BaSrAg4Pd2 (C2/m) (superlattice, 2/2 stacking) was studied in DFT (PBEsol), where its volume equals 22.3 Å³/atom. Within DFT (r2SCAN), Hf2RhAu3 (P4mm) is found to have a volume of 17.7 Å³/atom.